First-principles data

1. Cu2O(100) surface bearing 5.6 bridging OH groups per nm², representing the native oxide of copper, reaction O-H* + Ru(cymene)(chd) → O-Ru(cymene)(chd·H)* (Ru(cymene)(chd) = (1,3-cyclohexadiene)(p-cymene)ruthenium), A = 1.43 nm², P = 10 Pa: transition-state theory on r²SCAN+rVV10 (remark: this method missed its lab check on sticking probabilities; a lower path may exist; crowded by its periodic images) Arrhenius activation energy of the surface reaction starting from the adsorbed state at 250 °C 1.28 eV, log10(ν / s⁻¹) of the reaction out of the adsorbed state at 250 °C 11.2, decadic logarithm of the rate coefficient in s⁻¹ for reaction out of the adsorbed state at 250 °C -1.1, log10 of the forward rate per site in s⁻¹ at 250 °C, ignoring the reverse reaction -3.7
2. non-crystalline HfO2 with 6.7 surface OH groups per square nanometer, reaction [C6H13S]* + HfCp(NMe2)3 → NMe2* + [C6H13S]Hf(C5H5)(NMe2)2 (HfCp(NMe2)3 = (cyclopentadienyl)tris(dimethylamido)hafnium) at a full inhibitor layer of hexanethiol (bound by HexSH + OH* → C6H13S* + H2O; 4.2 per nm²), less one molecule per cell,, A = 1.19 nm², P = 10 Pa: transition-state theory on r²SCAN+rVV10 (remark: not checked against measurements; from a constrained structure, not a true saddle; one patch of a glass that a learned potential made; with estimated vibrations) Arrhenius activation energy of the surface reaction starting from the adsorbed state at 250 °C 1.57 eV, log10(ν / s⁻¹) of the reaction out of the adsorbed state at 250 °C 8.1, decadic logarithm of the rate coefficient in s⁻¹ for reaction out of the adsorbed state at 250 °C -7.1, log10 of the back-reaction rate constant in s⁻¹ at 250 °C -2.1, log10 of the reactive sticking coefficient at 250 °C -18.6
3. clean W(110) surface, reaction HfCp(NMe2)3 → C11H22HfN3* + H* (by C-H scission; HfCp(NMe2)3 = (cyclopentadienyl)tris(dimethylamido)hafnium) at a full inhibitor layer of ethanethiol (bound by EtSH → C2H5S* + ½ H2; 6.1 per nm²), less one molecule per cell,, A = 1.48 nm², P = 10 Pa: transition-state theory on rev-vdW-DF2//r²SCAN+rVV10 (remark: not checked against measurements; with estimated vibrations) Arrhenius activation energy of the surface reaction starting from the adsorbed state at 250 °C 0.69 eV, decadic logarithm of the rate coefficient in s⁻¹ for reaction out of the adsorbed state at 250 °C 1.6, log10 of the reactive sticking coefficient at 250 °C -15.4
4. TiN(100) (clean surface), reaction WF6 → WF5* + F* at a full inhibitor layer of acetylacetone (enol) (bound by Hacac → C5H7O2* + ½ H2; 3.4 per nm²), less one molecule per cell,, A = 1.78 nm², P = 10 Pa: transition-state theory on optB88-vdW//r²SCAN+rVV10 (remark: not checked against measurements; from a constrained structure, not a true saddle; its electronic state is in doubt; the adsorbed precursor is ionized, so this holds only at about one per cell; the rate leaves out the wait in a deeper state, so may be far too fast; the top may be a constrained point on the way into the layer; with estimated vibrations) Arrhenius activation energy of the surface reaction starting from the adsorbed state at 400 °C 0.46 eV, decadic logarithm of the rate coefficient in s⁻¹ for reaction out of the adsorbed state at 400 °C 8.7